DFT results

According to DFT (PBE), TaSiC2 (P6_3mc) (at 5 GPa) has a volume of 12.1 A^3/atom.